Calculated properties

TiCrCo$_2$ [P4/mmm, tetragonal], neutral titanium-site vacancy ($\mathrm{V_{Ti}}$), 32-atom simulation cell by PBEsol+DMFT → largest paramagnetic-state d-shell local moment at long times 3.034 μ_B, highest instantaneous on-site magnetic moment of the d electrons 3.416 μ_B
(100) RbO$_2$F$_2$ surface [C2/m, monoclinic], d$_{slab}$ = 6.7 Å by HSEsol (remark: doubtful: it includes the strain energy of another functional's geometry) → surface energy γ 0.0 J m⁻²
(110) Ta$_2$Pd$_3$ surface [I4/mmm, tetragonal], d$_{slab}$ = 6.0 Å by GGA-PBEsol → mean density of states in a window of roughly ±0.2 eV centred on E$_F$ 0.831 states/eV per atom
Cs$_2$LiAgBrCl$_3$ [Pmm2, orthorhombic] by GGA-PBEsol (remark: doubtful: the cell and its end members may not have kept one structure) → mixing energy relative to Cs$_2$LiAgBr$_4$ and Cs$_2$LiAgCl$_4$ in the P4mm structure 5.282 meV per atom
Hg6S5Te [C2], Cl substituting for S (site 3 of 3), 1 in 15 by rev-vdW-DF2 (remark: doubtful) → substitution energy 0.1 eV
wurtzite AlN by PBE0 → calculated electronic band gap 6.3 eV [observed: band gap = 6.28 eV (hexagonal, 0 K)]
Nb2W2Mo [Fmm2], (110) surface, 9.1 Å film by HSE → electron work function 4.0 eV
(110) Ir$_2$CoZn surface [P4mm, tetragonal], d$_{slab}$ = 3.8 Å by r²SCAN → net magnetization 0.8 Bohr magnetons per atom
Nb$_2$AgF$_{12}$, bromine atom occupying a fluorine lattice site ($\mathrm{Br_{F}}$) (site 3 of 6) in a sheet, 1-in-24 replacement by SevenNet-l3i5 (machine-learned potential) → substitution energy 1.8 eV
SrGeP$_2$O$_8$ [C2/c, monoclinic], antimony atom occupying a phosphorus lattice site ($\mathrm{Sb_{P}}$), 1-in-8 replacement by r²SCAN (remark: doubtful: the cell isn't fully relaxed) → calculated widest gap in the density of states around E$_F$ 4.102 eV, calculated energy gap between occupied and unoccupied states 4.102 eV
BaAlBO$_3$F$_2$ [P-62c, hexagonal], arsenic atom occupying an oxygen lattice site ($\mathrm{As_{O}}$), 1-in-18 replacement by GGA-PBEsol → substitution energy 8.3 eV
kononovite (NaMgSO$_4$F), neutral magnesium on the sulfur site ($\mathrm{Mg_{S}}$), 32-atom simulation cell by DFT-LDA → total magnetization of the cell 2 μ_B, largest atomic spin magnetic moment 0.665 μ_B
(10-11) Mg$_2$Rh$_3$Ge$_2$ surface [R-3m, rhombohedral], d$_{slab}$ = 3.6 Å by WC (remark: doubtful: it includes the strain energy of another functional's geometry) → surface energy γ 1.7 J m⁻²
Mg$_5$AgZn$_2$ [Fmmm, orthorhombic], neutral interstitial oxygen atom ($\mathrm{O_{i}}$), 32-atom simulation cell by TM → mean density of states in a window of roughly ±0.4 eV centred on E$_F$ 0.312 states/eV per atom
Zr2Sn2S7Se [Pm], sheet, 1 layer by r²SCAN+D3(BJ) → electron band mass 0.37 m0
Nb$_9$Pd$_{25}$Ge$_2$ [Cm, monoclinic], closely spaced dopants by r²SCAN → shortest Ge–Ge distance 3.190 angstrom